{"formula": "amorphous HfO2 with 6.7 OH per nm²", "case": "surface Hf atom (bonded to 6 O, and to C of the adsorbate; 3.3 Å below the adsorbate-free surface's top heavy atom) beside intact adsorbed CO, coverage 0.84 per nm²", "xc": "r2SCAN on r2SCAN+rVV10 geometries", "remark": "one small patch, and a learned potential made the glass", "Bader charge of Hf (ground state) [e]": 2.61, "Bader charge of Hf (with the core hole, counting its charge) [e]": 2.75}